First-principles data

According to r2SCAN+U, delafossite CoO2Pt has a modulus of the oxygen nuclear quadrupole coupling e²Qq/h of 3.01 MHz and a highest zero-field quadrupole resonance frequency of the O nuclei of 0.902 MHz.
At the DFT-r2SCAN level, Ag3GaLa (Cmcm) shows a modulus of the gallium nuclear quadrupole coupling e²Qq/h of 4.51 MHz and a highest zero-field quadrupole resonance frequency of the Ga nuclei of 2.59 MHz.
At the r2SCAN+rVV10 level, LiBaLaS3 (Pnma) shows a modulus of the barium nuclear quadrupole coupling e²Qq/h of 15.1 MHz, a highest zero-field quadrupole resonance frequency of the Ba nuclei of 7.53 MHz, a V_zz(La) of -2.99 ×10²¹ V/m², an asymmetry parameter of the electric field gradient at La of 0.02, a modulus of the lanthanum nuclear quadrupole coupling e²Qq/h of 14.9 MHz and a highest zero-field quadrupole resonance frequency of the La nuclei of 3.19 MHz.
According to r2SCAN+rVV10, Ca3NSr (P21/c) has a modulus of the nitrogen nuclear quadrupole coupling e²Qq/h of 0.952 MHz and a highest zero-field quadrupole resonance frequency of the N nuclei of 0.927 MHz.
According to DFT-r2SCAN, Al6CrHf (P4/mmm) has a modulus of the chromium nuclear quadrupole coupling e²Qq/h of 1.80 MHz and a highest zero-field quadrupole resonance frequency of the Cr nuclei of 0.898 MHz.
At the r2SCAN+rVV10 level, AgBr6HgPa (P-31c) shows a modulus of the bromine nuclear quadrupole coupling e²Qq/h of 79.6 MHz and a highest zero-field quadrupole resonance frequency of the Br nuclei of 40.3 MHz.
According to DFT-r2SCAN, Sc3MgZn (Cmcm) has a modulus of the zinc nuclear quadrupole coupling e²Qq/h of 0.977 MHz and a highest zero-field quadrupole resonance frequency of the Zn nuclei of 0.291 MHz.
At the DFT-r2SCAN level, Mg2Pd3Sc2 (R-3m) shows a modulus of the magnesium nuclear quadrupole coupling e²Qq/h of 7.66 MHz and a highest zero-field quadrupole resonance frequency of the Mg nuclei of 2.30 MHz.
At the DFT-r2SCAN level, Rb2ZnCl2F2 (I4/mmm) shows a modulus of the zinc nuclear quadrupole coupling e²Qq/h of 16.5 MHz, a highest zero-field quadrupole resonance frequency of the Zn nuclei of 4.96 MHz, a V_zz(Cl) of 10.5 ×10²¹ V/m², an asymmetry parameter of the electric field gradient at Cl of 0.00, a modulus of the chlorine nuclear quadrupole coupling e²Qq/h of 20.7 MHz and a highest zero-field quadrupole resonance frequency of the Cl nuclei of 10.4 MHz.
At the DFT-r2SCAN level, BrNaO2 (P21/c) shows a modulus of the bromine nuclear quadrupole coupling e²Qq/h of 749 MHz and a highest zero-field quadrupole resonance frequency of the Br nuclei of 384 MHz.
According to r2SCAN+rVV10, Cl2O2S (Fdd2) has a modulus of the chlorine nuclear quadrupole coupling e²Qq/h of 74.9 MHz, a highest zero-field quadrupole resonance frequency of the Cl nuclei of 37.5 MHz, a V_zz(O) of 11.8 ×10²¹ V/m², an asymmetry parameter of the electric field gradient at O of 0.14, a modulus of the oxygen nuclear quadrupole coupling e²Qq/h of 7.31 MHz and a highest zero-field quadrupole resonance frequency of the O nuclei of 2.18 MHz.
At the r2SCAN+rVV10 level, KAuCl2 (R-3m) shows a modulus of the chlorine nuclear quadrupole coupling e²Qq/h of 33.0 MHz and a highest zero-field quadrupole resonance frequency of the Cl nuclei of 16.5 MHz.
At the DFT-r2SCAN level, Au4Ca2SrY (R-3m) shows a modulus of the calcium nuclear quadrupole coupling e²Qq/h of 0.376 MHz and a highest zero-field quadrupole resonance frequency of the Ca nuclei of 0.081 MHz.
At the DFT-r2SCAN level, Ba3GeMgN4 (Pnna) shows a modulus of the germanium nuclear quadrupole coupling e²Qq/h of 16.6 MHz and a highest zero-field quadrupole resonance frequency of the Ge nuclei of 2.74 MHz.
According to r2SCAN+rVV10, CsAuI2Cl2 (P21/c) has a modulus of the iodine nuclear quadrupole coupling e²Qq/h of 1432 MHz, a highest zero-field quadrupole resonance frequency of the I nuclei of 428 MHz, a V_zz(Cl) of 27.9 ×10²¹ V/m², an asymmetry parameter of the electric field gradient at Cl of 0.12, a modulus of the chlorine nuclear quadrupole coupling e²Qq/h of 55.2 MHz and a highest zero-field quadrupole resonance frequency of the Cl nuclei of 27.7 MHz.
According to DFT-r2SCAN, GaMgSr4 (C2/c) has a modulus of the gallium nuclear quadrupole coupling e²Qq/h of 38.2 MHz and a highest zero-field quadrupole resonance frequency of the Ga nuclei of 19.4 MHz.
According to DFT-r2SCAN, AgCaGaSr (Amm2) has a modulus of the gallium nuclear quadrupole coupling e²Qq/h of 22.7 MHz and a highest zero-field quadrupole resonance frequency of the Ga nuclei of 11.6 MHz.
At the DFT-r2SCAN level, CuGaTi (Imma) shows a modulus of the copper nuclear quadrupole coupling e²Qq/h of 15.7 MHz, a highest zero-field quadrupole resonance frequency of the Cu nuclei of 8.39 MHz, a V_zz(Ga) of 3.91 ×10²¹ V/m², an asymmetry parameter of the electric field gradient at Ga of 0.06, a modulus of the gallium nuclear quadrupole coupling e²Qq/h of 16.2 MHz and a highest zero-field quadrupole resonance frequency of the Ga nuclei of 8.09 MHz.
According to r2SCAN+rVV10, Ag5Ba2LaSe6 (C2/m) has a modulus of the lanthanum nuclear quadrupole coupling e²Qq/h of 16.6 MHz and a highest zero-field quadrupole resonance frequency of the La nuclei of 3.30 MHz.
According to DFT-r2SCAN, Ti2Zn5Al (Pbam) has a modulus of the aluminum nuclear quadrupole coupling e²Qq/h of 10.1 MHz and a highest zero-field quadrupole resonance frequency of the Al nuclei of 3.03 MHz.
According to DFT-r2SCAN, AsCa2Pd2 (Immm) has a modulus of the arsenic nuclear quadrupole coupling e²Qq/h of 56.8 MHz and a highest zero-field quadrupole resonance frequency of the As nuclei of 29.7 MHz.
At the DFT-r2SCAN level, BSb3Ti5 (P63/mcm) shows a modulus of the antimony nuclear quadrupole coupling e²Qq/h of 210 MHz and a highest zero-field quadrupole resonance frequency of the Sb nuclei of 59.4 MHz.
At the DFT-r2SCAN level, Ba2F8KLa (I-4m2) shows a modulus of the lanthanum nuclear quadrupole coupling e²Qq/h of 2.83 MHz, a highest zero-field quadrupole resonance frequency of the La nuclei of 0.606 MHz, a V_zz(F) of 1.56 ×10²¹ V/m² and an asymmetry parameter of the electric field gradient at F of 0.34.
At the DFT-r2SCAN level, Pd3Zn2Zr2 (C2/m) shows a modulus of the zinc nuclear quadrupole coupling e²Qq/h of 11.5 MHz and a highest zero-field quadrupole resonance frequency of the Zn nuclei of 3.44 MHz.